diamond-cubic Ge [Fd-3m], C on Ge's site next to N on Ge's site, net spin 1 μB at charge 0 and 0 μB at charge -1 by HISS + one-dimensional multiphonon theory with HSE06 coupling (remark: from an extrapolated curve; other routes probably dominate; such values missed their lab check badly, and real capture can be far faster) → direct MPE hole capture cross section at 300 K (initial charge -1) 1e-17 cm²